First-principles data

r2SCAN+rVV10 run on P42/nmc tetragonal Hf0.5Zr0.5O2 containing 3.12% calcium and 3.12% tungsten on the metal sites, fully relaxed, single Hf15Zr15CaWO64 SQS (remark: not checked against measurements) finished: BH = 193 GPa, G_VRH = 55 GPa
DFT-LDA run on HfO2 in the polar orthorhombic Pca2_1 structure with Mg replacing 3.12% of the cations and O vacancies on 1.56% (compensating) and 1.56% (uncompensated) of the O sites, fully relaxed, single Hf31MgO62 SQS (remark: not checked against measurements) finished: BH = 228 GPa, G_VRH = 110 GPa
DFT-LDA run on polar orthorhombic (Pca21) Hf0.5Zr0.5O2 with Ge on 3.12% of the cation sites and Ce on 3.12% of the cation sites, fully relaxed, single Hf15Zr15GeCeO64 SQS (remark: not checked against measurements) finished: BH = 224 GPa, G_VRH = 108 GPa
r2SCAN+rVV10 run on monoclinic-phase Hf0.5Zr0.5O2 (P21/c) with 3.12% of anion sites occupied by N and 3.12% by F, fully relaxed, single Hf16Zr16O60N2F2 SQS (remark: not checked against measurements) finished: BH = 199 GPa, G_VRH = 97 GPa
r2SCAN+rVV10 run on tetragonal (P42/nmc) Hf0.5Zr0.5O2 with Ho on 12.5% of the cation sites and compensating vacancies on 3.12% of the O sites, stress-free, one quasi-random Hf14Zr14Ho4O62 cell (remark: not checked against measurements) finished: BH = 194 GPa, G_VRH = 69 GPa
HSE06 hybrid DFT run on ZrO2 (polar orthorhombic, No. 29) doped with Y on 6.25% of cation sites and H on 3.12% of anion sites, fully relaxed, single Zr30Y2O62H2 SQS (remark: not checked against measurements) finished: BH = 203 GPa, G_VRH = 103 GPa
r2SCAN meta-GGA run on polar orthorhombic (Pca21) Hf0.5Zr0.5O2 with Ba on 6.25% of the cation sites and Nb on 12.5% of the cation sites, fully relaxed, single Hf13Zr13Nb4Ba2O64 SQS (remark: not checked against measurements) finished: BH = 163 GPa, G_VRH = 91 GPa
r2SCAN meta-GGA run on vacancy-compensated Y-doped Pca2₁ Hf0.75Zr0.25O2, Y on 12.5% of cation sites and vacancies on 3.12% of O sites, fully relaxed, single Hf21Zr7Y4O62 SQS (remark: not checked against measurements) finished: BH = 205 GPa, G_VRH = 92 GPa
r2SCAN+rVV10 run on terbium-doped tetragonal Hf0.5Zr0.5O2 (space group P42/nmc) with Tb on 6.25% of its cation sites and compensating vacancies on 1.56% of its O sites, fully relaxed, single Hf15Zr15Tb2O63 SQS (remark: not checked against measurements) finished: BH = 199 GPa, G_VRH = 70 GPa
r2SCAN meta-GGA run on polar orthorhombic (Pca21) Hf0.5Zr0.5O2 with Ca on 3.12% of the cation sites and Ta on 6.25% of the cation sites, stress-free, one quasi-random Zr15Hf14Ta2CaO64 cell (remark: not checked against measurements) finished: BH = 207 GPa, G_VRH = 109 GPa